Sc$_2$CdO$_4$ (No. 62), put: acceptor, on: cation, density: 19, kelvin: 700, level: hse06-edges
functional: py-sc-fermi, on r2SCAN's energies with HSE06's band edges
remark: or less
log₁₀ of the hole density p (cm⁻³) at 700 K: 9.1